First-principles data

Calculations on the initial uptake of tetrakis(dimethylamido)hafnium with no inhibitor on W(110), with half a layer of O in threefold hollows (2×1) versus amorphous HfO2 with 6.7 OH per nm² (precursor pressure of 10 Pa) with transition-state theory on optB88-vdW//r²SCAN+rVV10 (no better than guessing on published processes) (remark: r2SCAN+rVV10 missed its lab check on sticking probabilities; first steps on ideal surfaces, not a film's selectivity; one patch of a glass that a learned potential made; this approach missed its lab check on selectivity; uptake on O-covered W may be too high) yield a log10 of the uptake rate on O-covered W over that on HfO2 (150 °C) of 0.0, a log10 of the uptake rate on O-covered W over that on HfO2 (250 °C) of 0.0 and a log10 of the uptake rate on O-covered W over that on HfO2 (350 °C) of 0.0.